Simulation summary

* FeCrVGe [F-43m]: r2SCAN Drude plasma frequency 2.76 eV, square root of the mean-square Fermi velocity 2.65 ×10⁵ m/s, product of electrical resistivity ρ and carrier mean free path λ 18.1 ×10⁻¹⁶ Ω m², current spin polarisation P -100 %